DFT results

Q: What does r²SCAN+rVV10 give for one Ar atom in silicon-rich hydrogenated amorphous silicon nitride (SiN:H) with 13% H (modelled as Si52N56H16) (at one cell's bottleneck, in a ring of 6 Si and 4 N atoms, centred 1.06 Å from the nearest atom of the undisturbed glass, closest contact Ar to H 2.13 Å) (remark: the glass is a bond-switching model)?
A: The hopping distance for the barrier crossing is 3.1 angstrom, the maximum net host-atom displacement Δr_max for the jump is 0.9 angstrom, the single-hop migration barrier from the shallower site (coarser settings) is 0.60 eV and the single-jump Ea from the more stable side (coarser settings) is 2.22 eV.

Task: estimate the r²SCAN+rVV10 result for one CO2 molecule in GeS2 with an amorphous structure (at one cell's bottleneck, centred 2.52 Å from the nearest atom of the undisturbed glass, closest contact O to S 2.88 Å) (remark: a learned potential made the glass; the barrier is only a lower bound for its path).
Answer: hopping distance for the barrier crossing 1.3 angstrom, maximum net host-atom displacement Δr_max for the jump 0.5 angstrom, single-hop migration barrier from the shallower site (coarser settings) 0.06 eV and single-jump Ea from the more stable side (coarser settings) 0.07 eV

Q: What does r²SCAN+rVV10 give for one Ar atom in amorphous Sc2O3 (at one cell's bottleneck, in a ring of 4 Sc and 4 O atoms, centred 1.71 Å from the nearest atom of the undisturbed glass, closest contact Ar to O 2.35 Å) (remark: a learned potential made the glass; bonds of the glass change; a lower path may be missing)?
A: The hopping distance for the barrier crossing is 3.5 angstrom, the maximum net host-atom displacement Δr_max for the jump is 0.9 angstrom, the single-hop migration barrier from the shallower site (coarser settings) is 1.98 eV and the single-jump Ea from the more stable side (coarser settings) is 2.38 eV.

Task: estimate the r²SCAN+rVV10 result for one CO2 molecule in amorphous SiO2 with one OH group per six Si atoms (Si36O75H6 model) (at one cell's bottleneck, in a ring of 11 Si and 11 O atoms, centred 1.91 Å from the nearest atom of the undisturbed glass, closest contact O to H 2.18 Å) (remark: the glass is a bond-switching model).
Answer: hopping distance for the barrier crossing 1.4 angstrom, maximum net host-atom displacement Δr_max for the jump 0.5 angstrom, single-hop migration barrier from the shallower site (coarser settings) 0.10 eV and single-jump Ea from the more stable side (coarser settings) 0.21 eV

Q: What does r²SCAN+rVV10 give for one CO2 molecule in As2Se3 with an amorphous structure (at one cell's bottleneck, centred 2.23 Å from the nearest atom of the undisturbed glass, closest contact C to As 2.92 Å) (remark: a learned potential made the glass; a lower path may be missing)?
A: The hopping distance for the barrier crossing is 3.2 angstrom, the maximum net host-atom displacement Δr_max for the jump is 0.9 angstrom, the single-hop migration barrier from the shallower site (coarser settings) is 0.25 eV and the single-jump Ea from the more stable side (coarser settings) is 0.29 eV.

Task: estimate the r²SCAN+rVV10 result for one H2 molecule in amorphous GeSe2 (at one cell's bottleneck, in a ring of 10 Ge and 10 Se atoms, centred 2.5 Å from the nearest atom of the undisturbed glass, closest contact H to Se 2.54 Å) (remark: a learned potential made the glass).
Answer: hopping distance for the barrier crossing 6.5 angstrom, maximum net host-atom displacement Δr_max for the jump 0.1 angstrom, single-hop migration barrier from the shallower site (coarser settings) 0.26 eV and single-jump Ea from the more stable side (coarser settings) 0.30 eV

Task: estimate the r²SCAN+rVV10 result for one N2 molecule in amorphous SiOₓ with x = 1.75 (modelled as Si40O70) (at one cell's bottleneck, in a ring of 8 Si and 8 O atoms, centred 2.34 Å from the nearest atom of the undisturbed glass, closest contact N to O 2.64 Å) (remark: the glass is a bond-switching model).
Answer: hopping distance for the barrier crossing 6.3 angstrom, maximum net host-atom displacement Δr_max for the jump 0.1 angstrom, single-hop migration barrier from the shallower site (coarser settings) 0.47 eV and single-jump Ea from the more stable side (coarser settings) 0.61 eV